FePd3Pb (001) (space group #139) was studied in r²SCAN, where its E_vac − EF equals 4.08 eV. The (110) surface of Hf2N3H2 (space group C2/m) was studied in r²SCAN+D4, where its E_vac − EF equals 2.02 eV. La4YON4 (101) (space group #12) was studied in r²SCAN+rVV10, where its E_vac − EF equals 1.90 eV. Within r²SCAN, HfTi4N (111) (space group #15) is found to have an E_vac − EF of 3.76 eV. Lu3Y3MoSb2 (10-10) (space group #189) was studied in r²SCAN, where its E_vac − EF equals 2.84 eV. Within r²SCAN+rVV10, the (001) surface plane of ZrS (zirconium monosulfide) (space group #129) is found to have an E_vac − EF of 3.39 eV. Within r²SCAN+rVV10, the (012) surface plane of sylvanite (AgAuTe4) is found to have an E_vac − EF of 4.94 eV. Within r²SCAN, rock-salt lanthanum monosulfide (100) (space group #225) is found to have an E_vac − EF of 2.07 eV. When LaS (phase not stated) is measured, the work function is 4.15 eV (1700 K, thermionic emission). Within r²SCAN, the (20-21) surface of PtGa (space group P63/mmc) is found to have an E_vac − EF of 4.50 eV. Within PBEsol, the (110) surface of Ta4Ni4In3Ga (space group P-43m) (no spin) is found to have an E_vac − EF of 4.25 eV. Within r²SCAN, Os2VGa (331) (space group #225) is found to have an E_vac − EF of 4.54 eV. Within r²SCAN, the (111) surface plane of ZrAs2 (zirconium diarsenide) (space group #129) is found to have an E_vac − EF of 4.53 eV. AsTe5 (010) (space group #65) was studied in r²SCAN+rVV10, where its E_vac − EF equals 4.63 eV. Within r²SCAN+rVV10, NdCuBi2 (113) (space group #129) is found to have an E_vac − EF of 3.93 eV. The (010) surface of Cr2P (space group P21/m) was studied in r²SCAN, where its E_vac − EF equals 4.55 eV. Within r²SCAN, the (110) surface of Zr5Ge3Te (space group Cmcm) is found to have an E_vac − EF of 4.09 eV. Within r²SCAN+rVV10, HfTaOs2 (110) (space group #225) is found to have an E_vac − EF of 4.67 eV. Within PBEsol, Nb6O (131) (space group #12) is found to have an E_vac − EF of 4.21 eV. MgHfZr4N6 (100) (space group #65) was studied in r²SCAN, where its E_vac − EF equals 2.11 eV. Within r²SCAN, SmRh2Si2 (001) (space group #139) (alternative termination) is found to have an E_vac − EF of 2.64 eV. Within r²SCAN, LaNi2P2 (101) (space group #139) (NM calculation) is found to have an E_vac − EF of 4.52 eV. The (112) surface of MgMo3B8 (space group C2/m) was studied in r²SCAN, where its E_vac − EF equals 4.38 eV. Cu2MnN2 (10-14) (space group #166) was studied in r²SCAN, where its E_vac − EF equals 5.50 eV. The (0001) surface of Ti2Tl2N (space group P63/mmc) was studied in r²SCAN, where its E_vac − EF equals 4.41 eV. Ru2Ir3B3 (10-12) (space group #194) was studied in r²SCAN, where its E_vac − EF equals 5.15 eV. CaAl3 (30-31) (space group #194) was studied in r²SCAN+rVV10, where its E_vac − EF equals 3.37 eV. Within r²SCAN, SrSc3HfInCON (010) (space group #63) is found to have an E_vac − EF of 1.77 eV. Within r²SCAN, Y7Ga16Sb (11-22) (space group #191) is found to have an E_vac − EF of 4.04 eV. BaSnSb2 (211) (space group #140) was studied in r²SCAN+rVV10, where its E_vac − EF equals 3.60 eV. Within r²SCAN, Ti3TaOs5Ge (001) (space group #11) is found to have an E_vac − EF of 4.07 eV. CoAl6 (100) (space group #63) (NM calculation) was studied in r²SCAN, where its E_vac − EF equals 4.23 eV. Within r²SCAN, the (010) surface of Cu2ZnGeO4 (space group Pc) is found to have an E_vac − EF of 4.16 eV.